NH2N(ads) → NHN(ads) + H(ads) on the Ir(111) surface was studied in harmonic transition-state theory on r2SCAN+rVV10//rev-vdW-DF2 (remark: the same calculation in rev-vdW-DF2 missed its lab check on barriers), where its log10 of the forward rate constant in s⁻¹ (200 °C) equals 3.4, its log10 of the forward rate constant in s⁻¹ (300 °C) equals 5.2, its log10 of the forward rate constant in s⁻¹ (400 °C) equals 6.4 and its log10 of the backward rate constant in s⁻¹ (300 °C, per site at unit coverages) equals 3.4.
the initial complex of NbBr5 with AlCl3 on the gas-phase ligand-exchange pathway to NbBr4Cl + AlBrCl2 (spin multiplicity 1) was studied in ωB97M-V//ωB97X-D3(BJ) (remark: not checked against measurements), where its enthalpy at 298 K relative to the separated reactants equals -58.6 kJ/mol.
Within rev-vdW-DF2 with HSE06 band edges, interstitial Cr in wurtzite CdS (P63mc) (with the pure elements as reservoirs) (remark: a lower state may be missing; not checked against measurements) is found to have a formation energy with Fermi level in mid gap of 1.52 eV and a most stable charge with Fermi level in mid gap of 2 e.
A C atom (in C3H8N; bonded to 3 H and C) of reacted Zr(NEtMe)4 (split into C9H24N3Zr (on O and Si) and C3H8N (on Si)) on dried non-crystalline SiO2 with strained, surface-exposed Si and free OH at an areal density of 1.4 nm⁻² (adsorption density 0.69 nm⁻²) was studied in PBEsol ΔSCF on r2SCAN+rVV10 geometries (remark: not checked against measurements; one small patch, and a learned potential made the glass; the surface is metastable, as it has a lower form; other products may be lower), where its core-level C 1s binding-energy shift (relative to C bonded to 3 H and C in gaseous Zr(NEtMe)4) equals -0.29 eV.
the surface-bound B atom on the Al-terminated Al3Ta(110) slab (boron coverage of 1.4 nm⁻², most stable position) was studied in rev-vdW-DF2, where its largest displacement of a host atom equals 0.18 Å and its strain energy of the host lattice equals 0.28 eV.
Within HSE06 on r2SCAN geometries, an O atom (bonded to 1 In, 1 Ga and 1 Zn; to 1 In, 2 Ga and 1 Zn without the defect; 2.63 Å from the defect) at an O vacancy holding one H (charge +1; as H on metal; the missing O was bonded to 1 In, 1 Ga and 1 Zn; nearest metals Zn at 2.0 Å, Ga at 2.0 Å, In at 2.5 Å, Ga at 2.7 Å and Ga at 3.1 Å) in InGaZnO4 (amorphous) (remark: such values missed their lab check; a learned potential made the glass; the sign means little, as η is near 1) is found to have a quadrupole coupling C_Q of ¹⁷O of -3.65 MHz.
Within r2SCAN+rVV10, TiO2:Ba (rutile, 2 Ba_Ti + 2 V_O in 8 f.u.) (stress-free C2 cell, most stable atomic arrangement found, axes from the ideal rutile unit cell (a ≤ b)) (remark: not checked against measurements; the rutile cell is probably only metastable; the rutile cell is partly reconstructed; functionals give different space groups; the structure is a saddle, not a minimum) is found to have a lattice constant a of 4.585 Å, a lattice constant b of 4.951 Å, a lattice constant c of 3.394 Å, a volume per formula unit of 37.19 Å³ and a largest deviation of a cell angle from 90° of 15.2 degrees.
the reaction SiH4* + Cl* → SiH3* + HCl* on Si-terminated CoSi2(111) was studied in RPBE//rev-vdW-DF2 (remark: an adsorbed state has a lower form, perhaps behind a barrier; only an estimate, as no saddle converged), where its activation barrier from the separately adsorbed reactants equals 0.48 eV.
Within HSE06 on r2SCAN+rVV10 geometries, rutile TiO2 with 1 Mg for Ti and 1 O vacancy in 8 formula units (lowest arrangement found, (101) film clamped to the lattice of IrO2, space group P1) (remark: not checked against measurements; for one orientation of the dopants) is found to have a calculated band gap of 3.77 eV.
a slab model of the monoclinic Hf0.5Zr0.5O2 (001) surface (P21/c, free-standing, 6 cation layers) (lateral cell dimensions optimized, areas counted as cut, Hf and Zr on alternating atomic planes, nothing adsorbed) was studied in r2SCAN+rVV10 (remark: not checked against measurements; the film left that phase as it relaxed, and what it became depends on the search), where its mean bond length in cation layer 1 (counted from the surface, mean of both faces) equals 2.069 Å, its mean bond length in cation layer 2 (counted from the surface, mean of both faces) equals 2.112 Å and its mean bond length in cation layer 3 (counted from the surface, mean of both faces) equals 2.121 Å.
scission of surface-bound CCN into surface-bound CN and a carbon adatom on Ru(10-15) was studied in RPBE//rev-vdW-DF2, where its activation barrier from the adsorbed reactant equals 1.01 eV.
Within rev-vdW-DF2, an ordered monolayer of the carboxylic acid C11H5F17O2 (R-COOH → RCOO* + H*, R = 1H,1H,2H,2H-perfluorodecyl, H* on a surface anion) on clean monoclinic ZrO2(-111) (3.38 molecules per square nanometre, with 3 in the computational cell) (remark: not checked against measurements) is found to have a reaction energy per molecule (from the uncoated surface and the gas, negative if favourable) of -2.74 eV and a reaction energy per area (from the uncoated surface and the gas, negative if favourable) of -9.3 eV/nm².
Within r2SCAN on r2SCAN+rVV10 geometries, a C atom (in C4F5; bonded to 2 C, and to Si of the surface) of reacted hexafluorobutadiene (split into C4F5 (on Si) and F (on Si)) on H-terminated Si(100)-(2×1) (one H per dimer atom) (adsorption density 0.85 nm⁻²) (remark: other products may be lower) is found to have a Bader charge of C (ground state) of -0.24 e, a Bader charge of C (with the core hole, counting its charge) of -1.36 e and an adsorbate's gain of Bader electrons with the core hole (which overstates the charge transfer) of 0.27.
nitrogen substituting for oxygen in amorphous indium gallium zinc oxide (In:Ga:Zn = 4:1:1) was studied in HSE (remark: a learned potential made the glass; not checked against measurements, and a related check on crystals missed; a single hole may be bound too weakly), where its standard deviation over sites of the effective correlation energy U equals 0.60 eV.
Within GGA-PBEsol, interstitial He at the 1/2⟨111⟩ 71° mixed dislocation in Mo (Im-3m) (Burgers vector 1/2⟨111⟩, line along ⟨111⟩, glide plane (110), one defect per 8.1 Å of line) (remark: the same calculation in r2SCAN missed its lab check in other metals) is found to have a binding energy to the dislocation (positive if they attract) of 2.18 eV.
Within RPBE + defect scattering theory, off-center substitutional C at the Zr site in Zr4Al3 (#191) (Zr 2e site) (remark: not checked against measurements; a host atom left its site as it relaxed) is found to have a residual resistivity in the dilute limit (averaged over directions) of 48.2 μΩ cm per at.%.